compound & case & method & remark & E(products) − E(reactants) per O replaced by 2 Cl when the clean slab reacts with HCl and liberates H$_2$O [eV] \\
\hline
unsupported 6-cation-layer Hf$_{0.5}$Zr$_{0.5}$O$_2$ (100) slab cleaved from the antipolar Pbca phase & indices based on a 10.0 × 5.2 × 5.1 Å unit cell, alternating Hf/Zr layers, 1 substitution(s) of 2 Cl for one O per 27 Å² on each side & r²SCAN on r²SCAN+rVV10 geometries & not checked against measurements; the bare film is only metastable & -1.427 \\